DFT results

Q: What does HSE06 on r2SCAN+rVV10 geometries give for t-phase (P42/nmc) HfO2 with an uncompensated O-vacancy concentration of 3.12% of O sites (epitaxially constrained to the polar phase's +2% biaxially strained (111) plane, in its own most stable orientation, Hf32O62 cell) (remark: not checked against measurements; the tetragonal cell is distorted, and is tetragonal only on average)?
A: The calculated band gap E_g (counting any defect levels) is 2.07 eV.

Task: estimate the PBE0-D3(BJ)//ωB97X-D3(BJ) result for the gas-phase dissociative ionization e⁻ + CF3CHF → CF3CH + F⁺ + 2 e⁻ (parent molecule: 1,2,2,2-tetrafluoroethyl radical) (remark: not checked against measurements).
Answer: thermochemical threshold E_th(0 K) 22.57 eV